Calculated properties

[rev-vdW-DF2//r2SCAN+rVV10] bare Si(100)-p(2×2), buckled-dimer reconstruction, reaction SiCl3* → SiCl2* + Cl* (further dissociation; following Si2Cl6 → SiCl3* + SiCl3*; the grafted Si is bonded to one Si of the surface; SiCl3 = trichlorosilyl), in-plane supercell area 1.18 nm² (remark: not checked against measurements; the path was followed in a higher electronic state): forward reaction barrier, E_a,fwd = 0.71 eV, reverse activation barrier E_a(rev) = 1.14 eV
[harmonic transition-state theory on rev-vdW-DF2] reaction Ir(CH2CHCHCH2)(Cp)* → Ir(cyclo[CCHCHCHCH])(CH2CHCHCH2)* + H* on Ir(211) precovered with 7.7 CO per nm², slab cell with a surface area of 1.82 nm² (remark: this method missed its lab check on clean surfaces' barriers; may be too fast, as any rise to the separated fragments isn't counted): 200 °C forward rate constant, log10(k/s⁻¹) = 3.5, 300 °C forward rate constant, log10(k/s⁻¹) = 5.1, 400 °C forward rate constant, log10(k/s⁻¹) = 6.2, log10(reaction probability per collision from the gas) at 300 °C, site blocking by the layer ignored = 0.0
[PW6B95-D3(BJ)//ωB97X-D3(BJ)] association complex formed by PtHCl(CO)2 and BH3 in the gas phase before they exchange ligands to yield PtH2(CO)2 and BH2Cl, singlet state (remark: not checked against measurements): 298 K enthalpy referenced to the isolated reactants = -50.5 kJ/mol
[PBEsol ΔSCF on r2SCAN+rVV10 geometries] (001)-oriented anatase TiO2 after surface hydroxylation (4.7 × 10¹⁴ terminal OH groups/cm²), surface O atom (bonded to 2 Ti, and to Si of the adsorbate; 0.7 Å below the adsorbate-free surface's top heavy atom) beside intact adsorbed SiCl4, adsorbate coverage of 0.78 per nm² (remark: its lab check passed, but had no case like this; the real surface's full reconstruction is left out): O 1s core ionization energy (relative to the vacuum level of the surface with no adsorbate, calibrated using one experimental peak) = 536.83 eV, E_B(O 1s) − E_B(substrate O 1s) = 1.14 eV
[PBE0-D3(BJ)/SMD//B3LYP-D4] the aqueous cleavage of the Cd-S bond of Cd(OH)(H2O)2-SH (a cluster model of CdS) by water, 3 further explicit waters, in pure water, hydrolysis (remark: this method missed its lab check; includes the metal's uptake of water; the metal may hold too few waters): relative Gibbs energy of the pre-reactive complex (25 °C, separated reactants as zero) = -12.1 kJ/mol, Gibbs energy of the activated complex for cadmium–sulfur bond rupture minus that of the isolated reactants at 25 °C = 57.2 kJ/mol, ΔG of the product complex vs. separated reactants (25 °C) = 54.7 kJ/mol
[rev-vdW-DF2//r2SCAN+rVV10] initially bare Mo(211), after adsorbing 8.3 S per nm², removal of one surface atom as Mo(g), 0.97 nm² cell (remark: not checked against measurements; a rebuilt layer, which a real surface needn't reach; an upper bound; r2SCAN+rVV10's magnetism here may be an artefact): E_removal (easiest site found, any ligands from the surface) = 7.32 eV
[LAK on r2SCAN geometries] amorphous In-Zn mixed oxide with a molar In-to-Zn ratio of 2:1, O atom (bonded to 2 In and 2 Zn; 3.15 Å from the defect) at interstitial H (charge -1; as H on metal; nearest metals In at 1.8 Å, In at 1.9 Å, Zn at 2.6 Å, In at 3.2 Å and Zn at 3.5 Å) (remark: such values missed their lab check; a learned potential made the glass; usually not the lowest form at this charge; the sign means little, as η is near 1): ¹⁷O QCC (C_Q) = -1.37 MHz
[LAK on r2SCAN geometries] amorphous In-Ga-Zn oxide (In:Ga:Zn = 1:3:6), Zn atom (bonded to 4 O; to 5 O without the defect; 3.68 Å from the defect) at an O vacancy with one H 3.7 Å away (charge -1; as H on metal; the missing O was bonded to 1 Ga and 3 Zn; the metals nearest to the vacant site are Ga at 1.3 Å, Ga at 1.7 Å, Zn at 2.3 Å, Zn at 3.3 Å and Zn at 3.4 Å) (remark: such values missed their lab check; a learned potential made the glass; metals trap two of the electrons, and in HSE06 such forms are almost never as stable as charge +1): ⁶⁷Zn NQCC (C_Q) = 44.2 MHz
[G0W0@ωB97X-D3(BJ)//ωB97X-D3(BJ)] gaseous IrOBr, name: bromooxoiridium (remark: not checked against measurements): ionization energy of occupied level 7, counted from the highest, degenerate levels grouped = 25.0 eV, ionization energy of occupied level 8, counted from the highest, degenerate levels grouped = 30.2 eV
[r2SCAN+rVV10] polar orthorhombic Hf0.5Zr0.5O2 (space group 29) with cation-site Gd at 12.5% and compensating O vacancies on 3.12% of the O sublattice, biaxially strained (-2%) (001) film, single Hf14Zr14Gd4O62 SQS, coherent polarization reversal, O-crossing path through Pbcm (cation planes traversed) (remark: this method missed its lab check; real films switch at far lower fields): forward-switching intrinsic E_c, from the steepest gradient of the energy–polarization path = 20.9 MV/cm, E_c (intrinsic, max. path slope, backward) = 16.8 MV/cm
[r2SCAN on HSE06 geometries] wurtzite GaN (#186), H_i–Li_Ga, charge 0, spin 1/2, about Cs symmetry, nucleus: Ga with 4 N at 1.92 to 1.94 Å, 1.94 Å from the atom with the most spin, mean of 2 alike (remark: the isotropic part lacks core polarization; in a test radical the isotropic part was over 25% off the all-electron value): ⁶⁹Ga isotropic hyperfine coupling = -99.1 MHz, ⁶⁹Ga anisotropic hyperfine parameter b (A∥ = a + 2b) = 1.85 MHz
[HSE06] 4H-SiC (P63mc), Re on Si's site, 4H polytype, charge 0, spin 1/2, on the hexagonal site of Si, about Cs symmetry, nucleus: Re with 4 C at 2.00 to 2.01 Å, part of the defect and with the most spin (remark: transition-metal guests' couplings missed their lab check; a mean over unlike nuclei or directions; the orbital term is left out, and may be large): anisotropic ¹⁸⁷Re hyperfine constant b (A∥ = a + 2b) = 175 MHz
[r2SCAN ΔSCF on r2SCAN+rVV10 geometries] hydroxylated α-Al2O3(0001), with 15.3 bridging OH per nm², C atom (in C4H13AlNO; bonded to 2 H, N and C) of the adsorbed product of the step O-AlH2(NEtMe2)* + H2O → O-AlH(OH)(NEtMe2)* + H2 (earlier: AlH3(NEtMe2) binds at O-H and loses H as H2), coverage 0.73 per nm² (remark: not checked against measurements; the product may have lower forms): core-level C 1s binding-energy shift (relative to C bonded to 2 H, N and C in gaseous AlH3(NEtMe2)) = -2.02 eV, initial-state part of the C 1s shift (relative to C bonded to 2 H, N and C in gaseous AlH3(NEtMe2)) = -1.14 eV, final-state (screening) part of the C 1s shift (relative to C bonded to 2 H, N and C in gaseous AlH3(NEtMe2)) = -0.88 eV
[r²SCAN] Ta_Zn-doped MgZnO2 (Pmc21) at 6.25% site fraction, 1.3×10²¹ Ta/cm³, ordered alloy, periodic array of neutral dopants, at the undoped r2SCAN lattice, site symmetry m (remark: not checked against measurements; another form is close in energy, and other methods may prefer it): interatomic distance from Ta averaged over its first nearest neighbors (1NN) = 1.937 Å, minimum nearest-neighbour distance of Ta = 1.881 Å, length of the longest bond between tantalum and its nearest neighbours = 2.002 Å, deviation of the tantalum position from the ideal site = 0.19 Å, average bond length of the replaced host atom before doping = 1.982 Å, mean stress-free linear lattice strain = 0.817 %
[r²SCAN] Al at the Ru(0001)/Si-terminated 3C-SiC(111) coincidence interface, lowest-energy site, one solute atom per 0.76 nm², 4:3 surface unit cell match, twist angle 30°, SiC strain 1.4% and 1.4% (remark: an idealized interface, with no sites tried inside the SiC): distance from the Al solute to the nearest Ru atom = 2.61 Å, distance from the Al solute to the nearest C atom = 2.79 Å, distance from the Al solute to the nearest Si atom = 2.90 Å, net Bader charge of the Al solute = 1.99 e, site volume of the Al solute from Voronoi tessellation = 14.5 Å3
[HSE06-D3(BJ)//r2SCAN+rVV10] amorphous Si3N4 with 4.3 NH2 and 4.3 NH per nm², reaction N-H* + SiH3(NiPr2) → N-SiH3* + HNiPr2 (first ligand exchange), 1.16 nm² cell (remark: not checked against measurements; one patch of a glass that a learned potential made): reactant E_ad (negative for exothermic adsorption) = -0.83 eV
[r2SCAN with half a core hole] amorphous In2O3, O atom (neighbours In at 2.07 Å (which has 5 O), In at 2.08 Å (5 O), In at 2.11 Å (4 O)), defect-free, quenched sample 7, 1 eV broadening, energy scale calibrated to ZnO's measured peak (remark: such values missed their lab check; a learned potential made the glass): O K-edge absorption onset at a cross section of 0.25 Mb = 531.18 eV, spectral centroid E_c of the oxygen K-edge absorption in the range 528 to 548 eV = 538.67 eV, O K-edge XAS peak position (1st of 4 peaks) = 533.5 eV, position of the 2nd of 4 oxygen K-edge absorption peaks = 536.2 eV, O K-edge photoabsorption peak location (no. 3 of 4) = 539.8 eV, 4th peak energy in O K-XANES (of 4 peaks) = 546.2 eV
[PBEsol] diffusion of the Sc self-interstitial along the coincidence interface of Al3Sc(111) with N-terminated wurtzite AlN(000-1), 4:13 coincidence cell, rotation angle 13.9°, AlN strained by 3.2% and 3.2% (remark: the same calculation in r2SCAN missed its lab check; an idealized interface; the defect's lowest form includes an antisite, and might come apart): defect formation energy at the boundary minus that of the same defect in bulk Al3Sc = -4.22 eV
[RPBE on r2SCAN geometries] Si2N2O, recoiling N atom, sinoite structure, axes c < b < a, bonded to 3 Si, 200-atom cell at 0 K, kicked about 3° off the line of one of its bonds, towards that neighbour, 3° from pointing at a bonded neighbour, 167° from the c axis, on a line that passes 0.1 Å from the Si atom 1.7 Å ahead, one trajectory after a recoil of 74 eV (remark: not checked against measurements): maximum potential energy along the trajectory relative to the perfect crystal = 51.80 eV
[RPBE//rev-vdW-DF2] reaction SiCl3OC(CH3)(CHC(CH3)(O))* ⟶ acac* + SiCl3* on a ScSi(010) slab terminated by Sc and Si (cell axes ordered c < a < b), acac: acetylacetonate (remark: the path may rise further; it probably has a faster way to split; only an estimate, as no saddle converged): saddle-point energy with respect to the gaseous reactant = -1.44 eV
[r²SCAN] (010)-oriented monoclinic ZrO2 between two (001)-oriented TiN electrodes with O added at an areal density of 5.5 nm⁻², O atom (bonded to 1 C at 1.30 Å, 1 Ti at 2.08 Å and 1 Zr at 2.18 Å; bonded to the added C; 1.7 Å into the monoclinic ZrO2(010) from the electrode's outer plane) at interstitial C (1.3 Å outside the electrode's outer plane) in a stack (remark: one small model of the interface): ground-state QTAIM charge of O = -1.31 e, change in the atom's electron count on creating its core hole, for bands within about 1 eV of the Fermi level = 0.00
[RPBE on r2SCAN+rVV10 geometries] Rh(111)/Pca2_1-Hf0.5Zr0.5O2(111)/Rh(111) junction in short circuit, 6 cation planes thick, ordered alloy, fcc Rh strained to fit the film, abrupt single-domain model, polarization counted from cubic fluorite, with 1/2 O removed for each outermost cation at its top interface, polarized away from the top interface (remark: not checked against measurements; includes any change in the interface's reconstruction): relative formation energy ΔE_f (stoichiometric interface as zero, O2 reservoir at 0 K, uncorrected) = 2.81 eV per O removed
[RPBE//rev-vdW-DF2] the reaction Ru(CH3)Cp(CO)2* → Ru(cyclo[CCHCHCHCH])(CH3)(CO)2* + H* on Ru(0001) precovered with 10.1 O per nm², 1.59 nm² cell (remark: any barrier to entering the layer is left out): saddle-point energy with respect to the gaseous reactant = 1.74 eV
[r2SCAN-D4//ωB97X-D3(BJ)] the gas-phase dissociative ionization e⁻ + La(NH2)(OiPr)2 → La(NH2)(OiPr) + OiPr⁺ (rearranged) + 2 e⁻ (remark: not checked against measurements): thermodynamic energy threshold E_thr at 0 K = 10.19 eV